Computed values

Formula	Symmetry	System	Method	Remark	Result
protonolysis channel of the gas-phase HfI4 + CH3C(O)OH reaction leading to Hf(CH3C(O)O)I3 + HI	-	-	PBE0-D3(BJ)//ωB97X-D3(BJ)	the same calculation in ωB97M-V missed its lab check on activation energies	Δ‡H at 298 K (singlet PES, referenced to separated reactants) -1.5 kJ mol⁻¹
gas-phase dissociative ionization e⁻ + La(NEtMe)2(OH) → La(NEtMe)2 + OH⁺ + 2 e⁻	-	-	r²SCAN-D4//ωB97X-D3(BJ)	not checked against measurements	thermochemical threshold at 0 K 18.09 eV
GaN	-	scandium–nitrogen complex (Sc_{Ga}–N_{i}), charge +2, spin 1/2, about Cs symmetry, nucleus: Ga with 4 N at 1.91 to 2.01 Å, 4.54 Å from the atom with the most spin, mean of 2 alike	HSE06	the isotropic part lacks core polarization	gallium-69 contact hyperfine constant 7.01 MHz; axial hyperfine coupling constant b of ⁶⁹Ga (with A∥ = a + 2b) 1.15 MHz
non-crystalline Ni45Al30O25	-	MQ structure, ferromagnetic initial magnetization	PBEsol	its elements have begun to separate, so it may depend on the cell's size; a learned potential made the glass	average absolute atomic magnetic moment 0.04 μ_B; maximum local moment size 0.61 μ_B
scission of surface-bound CHC(O)CCHCO into surface-bound CHCC(CH)O and CO on Ir(100)	-	-	harmonic transition-state theory on RPBE//rev-vdW-DF2	-	log10 kf(200 °C) in s⁻¹ 10.8; log10 kf(300 °C) in s⁻¹ 11.2; log10 kf(400 °C) in s⁻¹ 11.5; 300 °C reverse rate constant per site at unit coverages, log10(k/s⁻¹) 0.7
bare a-Al2O3 surface	-	surface Al atom (bonded to 3 O, and to Cl of the adsorbate; 0.2 Å below the adsorbate-free surface's top heavy atom) beside intact adsorbed AlCl3, surface coverage 0.90 nm⁻²	r²SCAN ΔSCF on r²SCAN+rVV10 geometries	its lab check passed, but had no case like this; one small patch, and a learned potential made the glass; partly dissociated, with a bond stretched by over 18%; a bond of the surface opens	XPS chemical shift of Al 2p3/2 from the substrate component 0.45 eV; Al 2p3/2 XPS shift due to initial-state effects, measured from the substrate's own peak 0.24 eV; final-state contribution to the Al 2p3/2 core-level shift relative to the substrate peak 0.21 eV
CH3CH(CH2)NCCH3 adsorbate on the Co/Si-terminated CoSi2(110) facet	-	-	optB88-vdW//rev-vdW-DF2	the same calculation in rev-vdW-DF2 missed its lab check	formation energy E_f with respect to gaseous CH4, NH3 and H2 3.42 eV
tetragonal NbAs	I4_1md	substrate-free layer, 4.12 nm thick, parallel to the (001) plane, 28 atomic layers thick, inequivalent surfaces, Nb termination on top, in-plane current along the less conductive <100> direction at 300 K	RPBE on rescaled r²SCAN geometries	not checked against measurements	Sharvin conductance per unit width with EF shifted by -0.2 eV 15.1 G₀/nm; Sharvin conductance per unit width with EF shifted by -0.1 eV 12.2 G₀/nm; Sharvin conductance per unit width with EF shifted by +0.1 eV 6.97 G₀/nm; Sharvin conductance per unit width with EF shifted by +0.2 eV 9.70 G₀/nm
hexagonal Zr4Al3	P6/mmm	random distribution of zirconium vacancies, 6.2 per 100 lattice sites, i.e. 11% of the Zr sublattice, ferromagnetic initialization, static lattice, directionally averaged, two-current model	LDA + Kubo-Greenwood on PBEsol geometries	spin mixing could raise it; many defects may have changed form on relaxing; relaxed without spin	residual (zero-temperature) resistivity 120 uOhm cm; ratio of residual resistivity ρ0 to defect content 19 μΩ cm per % of sites
4H-SiC	-	arsenic–chlorine complex (As_{Si}–Cl_{C}), 4H polytype, charge +1, spin 1/2, on the hexagonal site of C and the hexagonal site of Si, about Cs symmetry, nucleus: C with 4 Si at 1.83 to 1.90 Å, 1.83 Å from the atom with the most spin	HSE06	-	A_iso(¹³C) 28.1 MHz; dipolar part of the ¹³C hyperfine interaction, (A∥ − A_iso)/2 1.39 MHz; net spin within the atom's Voronoi cell 0.028 electrons; atomic s spin population ρs (PAW sphere) 0.004 electrons; atomic p spin population ρp (PAW sphere) 0.001 electrons
gaseous BMe2(SMe)	-	name: (methanethiolato)dimethylborane	binary-encounter-Bethe (BEB) theory on G0W0 levels//ωB97X-D3(BJ)	not checked against measurements	Maxwellian electron-impact ionization rate coefficient at Te = 2 eV 4e-16 m³/s; Maxwellian electron-impact ionization rate coefficient at Te = 3 eV 3.3e-15 m³/s; Maxwellian electron-impact ionization rate coefficient at Te = 5 eV 2.2e-14 m³/s; Maxwellian electron-impact ionization rate coefficient at Te = 10 eV 1.1e-13 m³/s
gas-phase formation of SiH2IOC(CH3)(O) and HI from SiH2I2 and CH3C(O)OH by protonolysis	-	-	transition-state theory with Eckart tunneling on CCSD(T)//ωB97X-D3(BJ)	the same calculation in ωB97M-V missed its lab check on rates; its basis overbinds saddles with such heavy atoms, so the barrier is probably too low	log10(k∞/cm³ molecule⁻¹ s⁻¹) at 100 °C -22.8; log10(k∞/cm³ molecule⁻¹ s⁻¹) at 200 °C -21.2; log10(k∞/cm³ molecule⁻¹ s⁻¹) at 300 °C -20.1; log10(k∞/cm³ molecule⁻¹ s⁻¹) at 400 °C -19.3
product complex (PC) for the ligand exchange InF3(g) + BCl3(g) → InClF2(g) + BCl2F(g)	-	singlet state	ωB97M-V//ωB97X-D3(BJ)	not checked against measurements	ΔH_298 with respect to the isolated reactants -198.6 kJ mol⁻¹
ligand-exchange pathway from SiHCl3 + BBr3 to SiHBrCl2 + BBr2Cl in the gas phase	-	-	CCSD(T)//ωB97X-D3(BJ)	not checked against measurements; its basis overbinds saddles with such heavy atoms, so the barrier is probably too low	Δ‡H at 298 K (singlet PES, referenced to separated reactants) 124.1 kJ mol⁻¹
SiO2 on (111)-oriented Si	-	Si atom (bonded to 1 H at 1.50 Å and 4 O at 1.65 to 1.78 Å; bonded to the added H; 5.1 Å into the amorphous SiO2 from the other interface) at interstitial H (charge -1; 6.0 Å into the amorphous SiO2 from the interface) in a stack	PBEsol ΔSCF on HSE06 geometries	atoms' shifts narrowly missed their lab check; one small model of the interface; the frozen core made Si's shifts 12% too large in test molecules; includes this model's interface dipole	Si 2p CLS vs. the average BE inside defect-free Si 1.63 eV; initial-state contribution to the Si 2p core-level shift relative to the mean line position inside the defect-free Si -0.39 eV; final-state relaxation part of the Si 2p chemical shift vs. the average line inside defect-free silicon 2.02 eV
tetragonal SrTiO3(001) surface with TiO2 termination, bare to begin with, plus 9.9 adsorbed HF per nm²	-	removal of one surface atom as H2O(g), 1.21 nm² slab cell	r²SCAN+rVV10	not checked against measurements; a rebuilt layer, which a real surface needn't reach; an upper bound	minimum removal energy over the sites sampled, any ligands coming from the surface 0.53 eV